compound; space group; method; near-Fermi-level density of states (DOS, window half-width ≈ 0.2 eV) [states/eV per atom]
cubic strontium tungsten rhenium oxide Sr2WReO6; Fm-3m; vdW-DF-C09; 0.300